Calculated properties

formula	symmetry	case	method	remark	result
MgCaP	I4/mmm, no. 139	-	hybrid DFT (HSE06)	-	computed energy separation between the highest filled and lowest empty states 0.146 eV
Fe$_2$Mn$_5$	C2/c, no. 15	(001) facet, 15.6 Å film	DFT (PBEsol)	doubtful	average nearest-neighbor distance ⟨d$_{NN}$⟩ 2.364 Å; separation of the film's two opposite outermost atomic planes 15.08 Å; minimum nearest-neighbour distance 2.332 Å
Ga$_{21}$In$_3$Te$_{10}$Br$_2$S$_{12}$	P3, no. 143	far pair	PET-OMat-S+D3(BJ) (machine-learned potential)	-	binding energy E$_b$ of the defect pair (negative for attraction) 0.446 eV
Ni$_2$Pt$_4$Fe$_3$	C2/m, no. 12	(100) facet, 11.8 Å film	r²SCAN+rVV10	-	computed band gap 0.00 eV